DFT results

| Compound | Space group | System | Theory | ΔE<sub>sub</sub> [eV] |
|---|---|---|---|---|
| AsCaCu | P6<sub>3</sub>/mmc | Te<sub>As</sub>, sublattice concentration 1/8 | LDA | 0.68 |